Computed values

* a single Cu adatom on W(110) with In in a quarter of its top layer: r2SCAN+rVV10 (remark: the added element's arrangement is assumed) distance to the nearest W atom (at the easiest hop's saddle) 2.37 Å, height above the clean surface's outermost atom (at the easiest hop's saddle) 1.56 Å, Bader charge (at the easiest hop's saddle) -0.11 e, magnitude of its Hirshfeld spin moment (at the easiest hop's saddle) 0.00 μB